First-principles data

Calculations on AlInO$_{3}$ in R3c, #161 (-1.5% biaxial strain parallel to (0001)) with SCAN yield an average electron effective mass of 0.32 m_0.

Calculations on Ba2AlSbO6 in Fm-3m with LDA yield an average electron effective mass of 0.25 m_0.